Computed values

GaAs(100)-(2×2), ending in As-S pairs, recoil ejection of S from the surface, kick along the outward normal to the S atom, which has 2 S-Ga and 1 S-As bonds to the surface and lies 0.35 Å below the highest atom, 1.28 nm² cell at 0 K, one trajectory after a recoil of 7.263 eV by r2SCAN molecular dynamics -> out-of-plane kinetic energy of the sulfur atom at 8.2 fs 6.67 eV, out-of-plane kinetic energy of the sulfur atom at 17.11 fs 5.25 eV, out-of-plane kinetic energy of the sulfur atom at 25.59 fs 3.83 eV, out-of-plane kinetic energy of the sulfur atom at 37.97 fs 2.25 eV, out-of-plane kinetic energy of the sulfur atom at 53.56 fs 1.44 eV, out-of-plane kinetic energy of the sulfur atom at 71.24 fs 1.08 eV